Computed values

SnSi5N8 (F-43m) | r²SCAN | conduction-band effective mass 0.46 mₑ
triclinic NaAgI₆ (P1̄, #2), -0.75% biaxial strain in the (001) plane | HSE | computed band gap 0.87 eV